First-principles data

With r²SCAN+rVV10//rev-vdW-DF2, we obtain for the reaction MoO2(acac)2(g) + 7/4 BH3(g) → Mo(s) + 7/4 BH2OC(CH3)(CHC(CH3)(O))(g) + 5/4 CO2(g) + 7/4 H2(g) (acac: acetylacetonate) (remark: this method missed its lab check, putting depositions too far uphill) a reaction energy (electronic) of -1.42 eV, a ΔG_rxn (200 °C, each gas at 1 bar) of -2.69 eV, a ΔG_rxn (300 °C, each gas at 1 bar) of -2.92 eV and a ΔG_rxn (400 °C, each gas at 1 bar) of -3.16 eV.